First-principles data

crystal & space group & system & theory & remark & result \\
\hline
NiSi & Pnma & free-standing 0.84 nm thick (001) film, 12 atomic layers, both faces Si-terminated and cut 0.59 Å above the next Ni layer, with 5.9 H atoms/nm² adsorbed in an ordered layer on the top face, 300 K, current along [010] & RPBE on rescaled r2SCAN geometries & not checked against measurements & ballistic conductance per unit width G/W 5.98 G₀/nm; G$_{ballistic}$/A 0.546 ×10¹⁵ S/m²; (G$_{bal}$/A)/(G$_{bal}$/A)_bulk 0.969; σ/σ$_{bulk}$ (same constant τ) 0.710 \\
gaseous RuOCl2⁻ & - & doublet, anion of: dichlorooxoruthenium & ωB97X-D3(BJ) & - & harmonic vibrational frequency of mode 1 of 6 (ascending order) 91 1/cm; harmonic vibrational frequency of mode 2 of 6 (ascending order) 110 1/cm; harmonic vibrational frequency of mode 3 of 6 (ascending order) 188 1/cm; harmonic vibrational frequency of mode 4 of 6 (ascending order) 322 1/cm; harmonic vibrational frequency of mode 5 of 6 (ascending order) 368 1/cm; harmonic vibrational frequency of mode 6 of 6 (ascending order) 1056 1/cm \\